Simulation summary

formula & symmetry & case & method & adsorption energy E_ads of CH3 on a surface anion [eV] \\
\hline
Ca5V3O13 & No. 176 & (10-11) surface, on: anion & r2SCAN+U & -1.37 \\
CoSc9Ga2Ta3Nb9O48 & P1 & (010) surface, on: anion & DFT (r2SCAN) & -0.18 \\